DFT results

| compound | system | theory | remark | stable defect charge at E_F − E_V = 0, with E_V that of a-Al₂O₃ [e] | q(E_F = E_CBM), a-Al₂O₃ [e] |
|---|---|---|---|---|---|
| interstitial H atom in the vicinity of the a-Al₂O₃/a-SiO₂ interface | host a-SiO₂, depth from interface 2: 4.3 Å, bonded neighbors: 1 O at q = +1, 1 Si at q = -1 | r2SCAN | one site in one model; shallow levels aren't counted; its depth differs with its charge | 1 | -1 |